DFT results

Ge(110)-H surface, neutral S atom on Ge's site, 1.36 nm² supercell | HSE06-D3(BJ)//r2SCAN+rVV10 (remark: r2SCAN+rVV10 missed its lab check; its electronic state is in doubt) | E_seg, sixth layer → top layer, with the top-site H released as ½ H2 gas (negative = favourable): -1.31 eV
Au/Ir(111) (single adatom, 1.5% biaxial compression) | RPBE (remark: the same calculation in r2SCAN+rVV10 missed its lab check on metal adatoms) | Eb of the adatom relative to the free atom (negative = bound): -2.366 eV
α-cristobalite SiO2(101) with 4.9 single silanols per nm², reaction O-Co(iPr-amd)* + H2O → O-Co(OH)* + HiPr-amd (co-reactant's ligand exchange; following O-H* + Co(iPr-amd)2 → O-Co(iPr-amd)* + HiPr-amd; the grafted Co is bonded to one O and one OH of the surface; iPr-amd = N,N'-diisopropylacetamidinato), 1.63 nm² cell | r2SCAN+rVV10 (remark: the reference surface isn't in its lowest form; the reference surface relaxed to a lower form) | transition-state Bader charge of the reacting Co atom: 1.33 e | transition-state Bader charge of the reacting O atom: -1.21 e | transition-state Bader charge of the reacting H atom: 0.60 e
bare Ta(110), ordered monolayer of the carboxylic acid C12H24O3 (R-COOH → RCOO* + ½ H2, R = 11-hydroxyundecyl), 5.21 molecules per nm², 2 per cell | rev-vdW-DF2 (remark: this kind of calculation missed its lab check; such changes were mostly too negative; a carboxylate has bent over, and binds through its carbon too) | work-function modification Δϕ due to the coating: -0.77 eV
transition state of the gas-phase addition MoO2(acac)2 + CH3OH → MoO(CH3O)(acac)2(OH), singlet path; acac: acetylacetonate | ωB97X-D3(BJ) | magnitude of the imaginary vibrational frequency: 1320 cm⁻¹ | net Hirshfeld charge on the first reactant moiety: 0.04 e
amorphous In-Ga-Zn-O (In:Ga:Zn = 1:4:1), O atom (bonded to 1 In and 2 Ga at 1.85 to 2.13 Å), defect-free, melt-quenched sample 4 | LAK on r2SCAN geometries (remark: such values missed their lab check; a learned potential made the glass) | ¹⁷O quadrupolar coupling constant C_Q: 5.05 MHz
adsorbed cyclo[CH2CH2CH2CHCH2CH2CHCH] on θ-phase CuAl2(101) with Al/Cu termination | optB88-vdW//rev-vdW-DF2 (remark: the same calculation in rev-vdW-DF2 missed its lab check) | formation energy w.r.t. CH4(g) + H2(g): 6.52 eV
SiBrI2 adsorbate on the Si termination of HfSi(210) (axis convention b < c < a) | optB88-vdW//rev-vdW-DF2 (remark: the same calculation in rev-vdW-DF2 missed its lab check; some starts fell apart, so it may be short-lived) | reaction energy of formation from gaseous HBr, SiH4, HI and H2: -4.75 eV
AlH2(N(CH3)2)* → AlH(N(CH3)2)* + H* on Al/Ru-terminated RuAl(110) | rev-vdW-DF2 (remark: this method puts whole depositions too far uphill) | reaction energy with each species adsorbed separately: 0.06 eV
tetragonal SrTiO3 (space group I4/mcm, No. 140), osmium atom occupying a titanium lattice site, spin-polarized, total moment 0 μB at charge state +4 and 1 μB at charge state +3 | HSE06 (remark: depends on the cell's size; may include a distortion of the host itself; from an extrapolated curve; such values missed their lab check) | reorganisation energy λ for q = +3, starting at the q = +4 equilibrium geometry: 0.80 eV | Huang–Rhys factor for lattice relaxation after the charge-state change +4 → +3, evaluated in charge state +3: 16
vapor-phase conversion of SnCl2 and SiCl3 into SnCl and SiCl4 by an abstraction mechanism | ωB97X-D3(BJ) | Sn–Cl interatomic distance for the bond that reacts in the first reactant: 2.35 Å | Mayer bond order of the reacting Sn-Cl bond in the first reactant: 1.01 | Hirshfeld charge q_Sn in reactant 1: 0.49 e
model 4 of the polar SiO2/4H-SiC interfaces, C atom (bonded to 1 C at 1.64 Å and 3 Si at 1.90 to 1.92 Å; 3.2 Å from the defect's centre; 1.3 Å into the 4H-SiC from the interface at the Si face (0001) of 4H-SiC) at a regular C-C bond with added 2 H (charge +2; 0.1 Å into the 4H-SiC from the interface at the Si face (0001) of 4H-SiC) in a stack | PBEsol ΔSCF on HSE06 geometries (remark: atoms' shifts narrowly missed their lab check; one small model of the interface; a bond of the stack has broken; the named bond stays whole, and another breaks) | C 1s binding energy shift with respect to the average in the interior of defect-free 4H-SiC: 1.33 eV | C 1s core-level shift in the initial-state approximation, relative to the average for atoms inside the 4H-SiC in the absence of the defect: 1.22 eV | core-hole screening component of the carbon 1s XPS shift from the mean peak position inside the 4H-SiC without the defect: 0.11 eV
Mo3Si (space group Pm-3n, No. 223), Cr3Si-type crystal, [010] shear loading on (001), cell otherwise free to relax | r²SCAN | initial shear modulus: 119 GPa
Sb_Si substitution at a Si dangling-bond site with two N and one O neighbours, near the Si4O5N2/Si(001) interface, a-Si4O5N2 side of interface 1, d = 4.1 Å | HSE06 (remark: one site in one model; this method missed its lab check) | isotropic Sb-121 hyperfine coupling constant of the atom with the largest spin density, charge state -1: -208.2 MHz
Al(C2H5)3 adsorbed on Al-terminated Al3Ti(110) precovered with 7.1 CH3 per nm², 1.4 nm² cell | RPBE//rev-vdW-DF2 (remark: the same calculation in rev-vdW-DF2 missed its lab check on clean surfaces; it may split as it lands; the layer has a lower arrangement that the search missed; the search may have missed a lower arrangement of the layer; the layer is metastable) | chemisorption or physisorption energy (negative if bound): 0.33 eV
HfF4(100), ligand transfer F* + AlCl3 → Cl* + AlFCl2, which hands Cl to a top Hf atom (originally bonded to 6 F), 1.52 nm² cell | rev-vdW-DF2//r2SCAN+rVV10 (remark: r2SCAN+rVV10 missed its lab check on barriers; a more strongly bound state lies off this path) | highest overall barrier between any state and a later state, with the desorption step counted: 1.54 eV
bare (-111) surface of monoclinic HfO2, surface Hf atom (bonded to 6 O, and to C of the adsorbate; 0.9 Å below the adsorbate-free surface's top heavy atom) beside intact adsorbed AlMe2(OiPr), 0.76 nm⁻² coverage | PBEsol ΔSCF on r2SCAN+rVV10 geometries (remark: its lab check passed, but had no case like this; less sure for a transition metal in a compound) | Hf 4f7/2 chemical shift referenced to the substrate's own Hf 4f7/2 line: 0.16 eV
GaSb (space group F-43m, No. 216), relaxed shear on the (111) plane in the [11-2] direction at a fixed hydrostatic pressure of −2 GPa, stress and strain measured from equilibrium at that pressure | r²SCAN | shortest interatomic distance d(Ga–Sb) at the highest stress for pairs that were neighbours before straining: 2.68 Å | maximum Ga–Sb bond length at peak stress (bonds as defined in the unstrained crystal): 2.79 Å
cubic Y2O3 (space group Ia-3, No. 206), zirconium atom occupying an yttrium lattice site neighboring a native oxygen interstitial, charge 0, spin 1/2, on the Y site with 6 O at a mean 2.28 Å, about C1 symmetry, nucleus: O with 1 Zr at 2.12 Å, 1 O at 2.17 Å and 3 Y at 2.30 to 2.52 Å, part of the defect and with the most spin | r2SCAN on HSE06 geometries (remark: this charge is never the stable one; in a test radical the isotropic part was over 25% off the all-electron value) | ¹⁷O hyperfine coupling (Axx + Ayy + Azz)/3: -84.6 MHz | anisotropic ¹⁷O hyperfine coupling constant b (A∥ = a + 2b): -89.9 MHz
palladium incorporated at one Al lattice site 4.0 Å beneath the Al3Ta(110) surface (Al-terminated) | rev-vdW-DF2 (remark: this method missed its lab check on pure metals) | Pd_Al defect formation energy with chemical potentials from solid Pd and solid Al: 0.37 eV
amorphous In-Ga-O with In:Ga = 2:1, O atom (neighbours Ga at 2.01 Å (which has 6 O), In at 2.07 Å (6 O), In at 2.11 Å (6 O)), quenched sample no. 3, free of defects, convolved with a 1 eV broadening function, energies calibrated on the observed peak of ZnO | r2SCAN with half a core hole (remark: such values missed their lab check; a learned potential made the glass) | O K-edge XANES onset energy at σ = 0.25 Mb: 531.08 eV | intensity-weighted mean energy of the O K-edge absorption (528–548 eV): 538.63 eV | location of the 1st of 2 maxima in the O K-edge absorption cross-section: 533.2 eV | energy position of oxygen K-edge XANES peak 2 of 2: 539.6 eV
[Y(C6H5O2)(H2O)6]²⁺(aq), dodecahedral, singlet, ligand bound by 1 phenolic O and 1 phenolic OH, protonated at coordinated phenolic O; ligand, in any protonation state: catecholate | B3LYP-D4/C-PCM with no outer waters | bond length from Y to the phenolic O of the ligand: 2.215 Å | bond length from Y to the ligand's phenolic OH: 2.461 Å | shortest Y–OH2 bond length: 2.407 Å | maximum Y–O distance to coordinated water: 2.443 Å
NaCl-type MgO supercell (16 f.u.) with 1 Li substituting for Mg and 1 F substituting for O, lowest-energy configuration found, zero stress, space group I4mm, pseudocubic axes with a ≤ b ≤ c | LDA (remark: not checked against measurements; includes local shifts around the defects) | average a-axis polar displacement of magnesium atoms: 0.006 Å | average Mg polar off-centering along b: 0.000 Å | average polar displacement of Mg along c: 0.000 Å | ionic contribution to the polarization based on formal charges: 0.5 μC cm⁻²
interstitial O near the interface of amorphous Al2O3 on amorphous InGaZnO4, 1.5 Å into the amorphous InGaZnO4 from interface 2, bonded to 1 Al + 1 O at charge 0, bonded to 1 Al + 2 In at charge -2 | TASK (remark: one site in one model; shallow levels aren't counted; includes a wider rearrangement of the stack) | energetically favored charge state with the Fermi level at the top of the valence band of amorphous InGaZnO4: 0.00 e | equilibrium charge state at EF = EC in a-InGaZnO4: -2 e